First-principles data

BN in F-43m, interstitial As | HSE06 (remark: a lower state may be missing; the guest may have taken a host atom's site; this method missed its lab check) | upper limit of the stable charge-state range 3 e | lowest stable net charge -1 e